Simulation summary

1. orthorhombic HfTi₂N₃ (hafnium titanium nitride) (Immm, orthorhombic): GGA-PBEsol mean atomic volume 10.1 Å3/atom
2. pyrochlore bismuth iridate: r2SCAN+rVV10 mean atomic volume 12.4 Å3/atom